Computed values

* rhombohedral La₄Ir₂Cl(0001) slab [R3̄m]: RPBE (remark: on (0001), next to Ir and La) dissociation barrier of adsorbed N₂ (RPBE) 1.40 eV, DFT-RPBE N₂ dissociation barrier starting from the gas-phase molecule 1.21 eV, E_ads(dissociated N₂, adjacent fragments, RPBE) -0.64 eV, RPBE energy of the N₂ dissociation transition state relative to the gas-phase molecule and clean surface 1.212 eV
* tetragonal La₆Fe₉Al₅(001) slab [I4/mcm]: RPBE (remark: on (001), next to La) dissociation barrier of adsorbed N₂ (RPBE) 1.13 eV
* Mo4N3 [Imm2], (011) surface: RPBE (remark: on the first side of (011), next to Mo) dissociation barrier of adsorbed N₂ (RPBE) 0.71 eV, RPBE energy of the N₂ dissociation transition state relative to the gas-phase molecule and clean surface -0.55 eV, E_ads(dissociated N₂, adjacent fragments, RPBE) -2.76 eV
* orthorhombic Ti₃B₄(001) slab [Immm]: RPBE (remark: on (001), next to B and Ti) dissociation barrier of adsorbed N₂ (RPBE) 0.26 eV, E_ads(dissociated N₂, adjacent fragments, RPBE) -4.46 eV
* tetragonal Ho₅SiS₄(001) slab [I4/m]: RPBE (remark: on (001), next to Ho and Si) dissociation barrier of adsorbed N₂ (RPBE) 1.74 eV, DFT-RPBE N₂ dissociation barrier starting from the gas-phase molecule 1.50 eV, E_ads(dissociated N₂, adjacent fragments, RPBE) -0.73 eV, RPBE energy of the N₂ dissociation transition state relative to the gas-phase molecule and clean surface 1.503 eV
* CoNi6Al [P4/mmm], (112) surface: RPBE (remark: on (112), next to Co and Ni) dissociation barrier of adsorbed N₂ (RPBE) 2.21 eV, DFT-RPBE N₂ dissociation barrier starting from the gas-phase molecule 1.99 eV, E_ads(dissociated N₂, adjacent fragments, RPBE) 0.97 eV, RPBE energy of the N₂ dissociation transition state relative to the gas-phase molecule and clean surface 1.987 eV
* rhombohedral La₄Ir₂I(0001) slab [R3̄m]: RPBE (remark: on (0001), next to Ir and La) dissociation barrier of adsorbed N₂ (RPBE) 1.43 eV, DFT-RPBE N₂ dissociation barrier starting from the gas-phase molecule 1.31 eV, E_ads(dissociated N₂, adjacent fragments, RPBE) -0.52 eV, RPBE energy of the N₂ dissociation transition state relative to the gas-phase molecule and clean surface 1.311 eV